Calculated properties

r2SCAN on HSE06 geometries predicts that a Cu_i center in m-HfO2 (charge 0, spin 1/2, about C1 symmetry, nucleus: Hf with 7 O at 2.08 to 2.26 Å and 1 Cu at 2.70 Å, 2.7 Å from the atom with the most spin) (remark: hardly checked against measurements for such a metal; this charge is never the stable one; the orbital term is left out, and may be large; the isotropic part lacks core polarization) has a ¹⁷⁷Hf isotropic hyperfine parameter a_iso of -6.55 MHz and an axial part (A∥ − A_iso)/2 of the ¹⁷⁷Hf hyperfine tensor of 3.41 MHz.